Calculated properties

monoclinic Ca<sub>2</sub>AlVO<sub>6</sub> (P2<sub>1</sub>/c, #14)
functional: DFT-r2SCAN
conduction-band effective mass along b: 1.7 m_e
effective electron mass at 13° to the [10−1] direction: 1.8 m_e
effective electron mass at 22° to the [101] direction: 1.9 m_e